Calculated properties

| compound | symmetry | system | theory | energy relative to the unstrained cell [meV/atom] | uniaxial stress, positive in tension [GPa] |
|---|---|---|---|---|---|
| orthorhombic GeSiC | #44 | +1.5% uniaxial strain parallel to [100] | r²SCAN | 2.524 | 3.893 |